First-principles data

An Er-on-Al substitution in Al2AsSb (space group P-4m2) (atomically ordered alloy) was studied in DD-RSH-CAM, where its only stable charge state q equals 0.00 e.

the reaction Rh(cod)(Cp)* → Rh(Cp)* + cod* on Rh(111) precovered with 1.3 (Cp) per nm² (1.57 nm² cell, cod: 1,5-cyclooctadiene) was studied in rev-vdW-DF2 (remark: this method missed its lab check on clean surfaces' barriers; DFT didn't follow the whole path), where its forward activation barrier from the adsorbed reactant equals 1.66 eV and its transition-state energy relative to the gas-phase reactant equals 0.48 eV.

MoO3/Mo(321) (supercell area of 1.11 nm²) was studied in r2SCAN+rVV10//rev-vdW-DF2 (remark: not checked against measurements; at best metastable in rev-vdW-DF2; lies above a mixture of thinner and denser layers in rev-vdW-DF2), where its average chemisorption or physisorption energy per adsorbate at 1.8 per nm², negative if bound equals -8.02 eV and its average chemisorption or physisorption energy per adsorbate at 2.7 per nm², negative if bound equals -8.12 eV.

A F-on-As substitution in Al8As7Sb (space group F-43m) (ordered alloy, 24g, Al×4 at 2.47 Å on average) was studied in DD-RSH-CAM, where its (0/+2) transition level above the valence band equals 0.66 eV and its (0/+2) transition level below the conduction band equals 1.13 eV.

A Ga atom (bonded to 5 O; 2.83 Å from the defect) at an O vacancy holding one H (charge -1; as H on metal; the missing O was bonded to 1 In, 1 Ga and 1 Zn; nearest metals Zn at 2.2 Å, Ga at 2.2 Å, In at 2.5 Å, Ga at 2.8 Å and Zn at 3.1 Å) in a-InGaZnO (In:Ga:Zn = 1:4:1) was studied in HSE06 on r2SCAN geometries (remark: such values missed their lab check; a learned potential made the glass; it may ionize in a larger cell; metals trap two of the electrons, and in HSE06 such forms are almost never as stable as charge +1), where its quadrupole interaction constant C_Q of the ⁷¹Ga nucleus equals -14.2 MHz.

Y interstitial in a-Cu50Ta50 (initial guess: largest voids, structure relaxed, mean across sites) was studied in r2SCAN meta-GGA (remark: this method missed its lab check; a learned potential made the glass; other atoms move most in some hops; single hops understate the barrier to diffusion), where its activation energy of the lowest-barrier elementary jump equals 1.80 eV.

Within transition-state theory on r2SCAN+rVV10, the ligand transfer F* + TaCl5 → Cl* + TaFCl4, which hands Cl to a top Al atom (originally bonded to 3 O and 3 F) on fluorinated α-Al2O3(0001) with 15.3×10¹⁴ F/cm² (1.37 nm² supercell) (remark: this method missed its lab check on barriers; a lower path may exist; a surface atom is also pulled from its site; the products lie above the transition state) is found to have a lg(r/s⁻¹) per free surface site at 150 °C, starting from the gas at a pressure of 1 Torr of -22.9, a lg(r/s⁻¹) per free surface site at 250 °C, starting from the gas at a pressure of 1 Torr of -18.4, a lg(r/s⁻¹) per free surface site at 350 °C, starting from the gas at a pressure of 1 Torr of -15.2, a log10 of the unimolecular rate constant in s⁻¹ at 150 °C, adsorbed state to transition state of -14.5, a log10 of the unimolecular rate constant in s⁻¹ at 250 °C, adsorbed state to transition state of -9.3 and a log10 of the unimolecular rate constant in s⁻¹ at 350 °C, adsorbed state to transition state of -5.7.

the β-Si3N4(0001) surface with OH and NH densities of 6.0 and 6.0 per nm², after 4.0 HF per nm² were adsorbed (1.50 nm² supercell) was studied in r2SCAN+rVV10 (remark: a rebuilt layer, which a real surface needn't reach; the starting surface has a lower form), where its Q_Bader (mean) of added H bound to 1 N equals 0.39 e and its mean length of the H-N bonds formed by added H with N coordination number 1 equals 1.015 Å.

I41/amd TiO2 (anatase) as a freestanding (101) slab 6 cation layers thick (2×1, no adsorbates, 1 Sr_Ti + 1 V_O / 39 Å², dopants in the outermost cation layer) was studied in r2SCAN+rVV10 (remark: this method missed its lab check; includes a lasting rearrangement of the host), where its E_seg (vs. film center, < 0 favorable) equals -1.449 eV per Sr.

An O atom (neighbours Ga at 1.83 Å (which has 4 O), Ga at 1.90 Å (4 O), Zn at 1.98 Å (4 O); 3.75 Å from the defect) at an O vacancy (charge 0; the missing O was bonded to 2 Ga and 2 Zn; nearest metals Ga at 1.2 Å, Ga at 1.6 Å, Zn at 2.4 Å, Zn at 2.4 Å and Zn at 3.4 Å) in amorphous GaZnO_x (Ga/Zn = 1/1) was studied in r2SCAN with a full core hole (remark: such values missed their lab check; a learned potential made the glass), where its shift in the O K-edge absorption threshold with respect to the same atom without the defect equals -0.28 eV and its shift in the center of gravity of the O K-edge absorption relative to the same atom without the defect equals 0.56 eV.

The solute Mn on the (0001) surface of Ru (space group P63/mmc) (unreconstructed, with the B step (close-packed, with a triangular microfacet), on the vicinal (01-19) surface with terraces 10.5 Å wide on average, between A and B steps in turn, one Mn per 8.1 Å of step, with Mn as an adatom on the terrace, in an hcp hollow) was studied in DFT (PBEsol), where its vertical distance above the unrelaxed terrace plane equals 1.83 Å and its shortest manganese-ruthenium distance equals 2.46 Å.

A surface O atom (bonded to 2 La, and to Ta of the adsorbate; 0.2 Å below the adsorbate-free surface's top heavy atom) beside the adsorbed product of the step O-Ta(NtBu)(NEt2)2* + H2O → O-Ta(NtBu)(NEt2)(OH)* + HNEt2 (earlier: Ta(NtBu)(NEt2)3 binds at O-H and loses NEt2 as HNEt2) on hydroxylated hexagonal La2O3(0001) surface at a coverage of 10.0 OH nm⁻² (at a coverage of 0.83/nm²) was studied in PBEsol ΔSCF on r2SCAN+rVV10 geometries (remark: its lab check passed, but had no case like this; one of several forms of this termination; the surface is metastable, as it has a lower form; the substrate's O line converged slowly; the product may have lower forms; a little less sure, as it converged slowly), where its O 1s binding energy shift relative to the substrate peak equals 0.83 eV.

Within DD-PBE0 on HSE06 geometries, a Ga antisite on the As site neighboring a N-on-As substitution in ZB AsGa (charge -1, spin 1/2, about C1 symmetry, nucleus: N with 4 Ga at 2.03 to 2.07 Å, part of the defect, 3.96 Å from the atom with the most spin) is found to have an isotropic part of the nitrogen-14 hyperfine tensor of -0.68 MHz, a nitrogen-14 anisotropic hyperfine parameter (A∥ − a)/2 of -0.14 MHz, a C_Q(¹⁴N) of -0.57 MHz and a Voronoi atomic spin population ρ of -0.001 electrons.

A Bi-on-Al substitution in Al3GaP4 (space group P-43m) (atomically ordered alloy) was studied in DD-RSH-CAM, where its maximum stable charge state, q_max equals 2 e and its lowest stable defect charge state equals 0.00 e.

Within HSE06 hybrid DFT, a Hf interstitial in alpha-quartz GeO2 (in the energetically most favorable arrangement on its migration route) (remark: a rival form or path lies close; not checked against measurements) is found to have a lowest principal elastic dipole moment at charge +4 and E_F = E_v (positive sign: defect expands the lattice) of -8.0 eV, an elastic dipole tensor, middle principal component, q = +4, E_F at VBM, positive if the defect expands the lattice of -3.6 eV and a largest principal value of the elastic dipole tensor in charge state +4 with the Fermi level at the VBM (positive for lattice expansion) of 1.4 eV.

an extra scandium atom in sp² amorphous BN (E_F = E_g/2 above the VBM) was studied in r2SCAN meta-GGA (remark: not checked against measurements; the glass is a bond-switching model; the guest binds to a flaw of the glass in some cells; an electronic state is unsure), where its preferred charge state equals 1 e.

Within r2SCAN meta-GGA, V_O+H near the interface of Al2O3 and As-terminated In0.5Ga0.5As(001) (a-Al2O3, 1.0 Å from interface 1 = upper As-terminated In0.5Ga0.5As(001) surface in contact with Al2O3) (remark: one site in one model; shallow levels aren't counted) is found to have a sole stable charge state within the In0.5Ga0.5As band gap of 1 e.

Rh interstitial in a-Y2Si2O7 (+1 charge state, average over supercells) was studied in HSE06 on r2SCAN geometries (remark: not checked against measurements; a learned potential made the glass), where its migration barrier over 10 Å from the lowest-energy site equals 2.74 eV.

In adatom defect on a suspended 1T-HfSe2 monolayer was studied in HSE06 hybrid DFT (remark: a carrier spreads over the cell; such sites, shapes and spins missed their lab check), where its total magnetic moment (spin only) in charge state 0 equals 1 Bohr magnetons, its shortest In–Se bond length, charge state 0 equals 3.04 Å, its In atom height h relative to the outer atomic plane of the sheet at charge 0 equals 2.14 Å and its Bader charge on In (q = 0) equals 0.70 e.

bromine loss from adsorbed TiBr4 (TiBr4* → TiBr3* + Br*) on the Si-terminated C54-TiSi2(111) slab carrying 8.8 preadsorbed CH3/nm² (supercell area of 1.36 nm²) was studied in rev-vdW-DF2 (remark: this method missed its lab check on clean surfaces' barriers; the surface itself rearranges; the layer rearranges into a higher form than its reference, and a lower one may exist; may include a further rebuilding of the surface; it binds differently on the clean surface), where its transition-state energy relative to that on the clean surface, both referenced to the gas phase equals 1.75 eV.

Within RPBE on r2SCAN geometries, the recoil ejection of Al from the surface of initially bare Al(110), then modified (added Cl: 6.7 per nm²) (kick along the outward normal to the Al atom, which has 7 Al-Al and 2 Al-Cl bonds to the surface and lies 2.08 Å below the highest atom, 0.90 nm² cell at 0 K) (remark: the same calculation in r2SCAN missed its lab check on differences between elements' cohesive energies) is found to have an energy required to fully detach neutral Al without re-optimisation of any atomic positions of 3.59 eV.

The ligand transfer F* + SiCl(CH3)3 → Cl* + SiF(CH3)3, which hands Cl to a top Mg atom (originally bonded to 5 F) on MgF2 surface with (110) orientation (1.58 nm² supercell) was studied in HSE06-D3(BJ)//r2SCAN+rVV10 (remark: not checked against measurements; the ligand ends on another atom), where its reaction energy from the strongest-bound state located to the separated products equals 1.42 eV.

Within harmonic transition-state theory on RPBE//rev-vdW-DF2, the reaction AlHF* → AlH* + F* on Al-terminated D023-ZrAl3(110) is found to have a log10(k_f/s⁻¹) at 200 °C of 9.1, a log10(k_f/s⁻¹) at 300 °C of 9.8, a log10(k_f/s⁻¹) at 400 °C of 10.3 and a log10(k_rev/s⁻¹) at 300 °C, per site at unit coverages of 10.6.

Within r2SCAN meta-GGA, V_Si near the Si4O5N2/Si(001) interface (1.0 Å into the Si from interface 1, at a site bonded to 1 O + 3 Si, Fermi level at the VBM of Si, against Si) (remark: one site in one model; not checked against measurements) is found to have a formation energy for a defect charge of +1 of 2.78 eV and a formation energy for a defect charge of 0 of 2.95 eV.